Simulation summary

* (110) cubic ZrRhCuIn surface (space group F-43m, no. 216), 9.1 Å film: r2SCAN meta-GGA workfunction 4.00 eV
* (10-10) rhombohedral Ru5Rh surface (space group R32, no. 155), 6.7 Å film: DFT (PBEsol) workfunction 4.58 eV
* (110) tetragonal ZrW2MoN2 surface (space group P4mm, no. 99), 6.4 Å film: HSE06 hybrid DFT workfunction 3.89 eV
* (001) face-centered cubic aluminum surface, 8.0 Å film: r2SCAN meta-GGA workfunction 4.39 eV [observed: work function = 4.41 eV (fcc, (001) face)]
* (101) tetragonal CaPd4Sn2 surface (space group I4/mcm, no. 140), 5.8 Å film: optPBE-vdW workfunction 4.30 eV
* (110) tetragonal CaLaYAg surface (space group P4mm, no. 99), 12.8 Å film: optB88-vdW workfunction 3.03 eV
* (100) tetragonal In4SbSe3 surface (space group I4/mmm, no. 139), 14.7 Å film: DFT (PBEsol) workfunction 4.20 eV
* CoNiGe (space group P-62m), (10-10) surface, 11.4 Å film: r2SCAN meta-GGA workfunction 4.65 eV
* (110) cubic TiNi2Al surface (space group Fm-3m, no. 225), 8.2 Å film: r2SCAN+rVV10 workfunction 4.36 eV
* (101) tetragonal Ti2RuNi2Al5 surface (space group P4/mmm, no. 123), 5.7 Å film: HSE06 hybrid DFT workfunction 3.92 eV
* (110) orthorhombic USeTe surface (space group Pnma, no. 62), 7.3 Å film: DFT-LDA workfunction 4.50 eV
* VNiGa (space group P63/mmc), (11-20) surface, 6.2 Å film: HSEsol+SOC workfunction 5.16 eV
* Ni2AgIn2, (11-20) film, about 9 Å thick: DFT (PBEsol) workfunction 4.45 eV
* (10-10) hexagonal YNb2B6 surface (space group P6/mmm, no. 191), 18.8 Å film: r2SCAN+SOC workfunction 5.04 eV
* TiIrO4, (110) film, about 9 Å thick ({100} on the underlying tetragonal axes): rev-vdW-DF2 workfunction 6.83 eV
* (110) cubic YAgCuIn surface (space group F-43m, no. 216), 9.5 Å film: DFT (PBEsol) workfunction 3.76 eV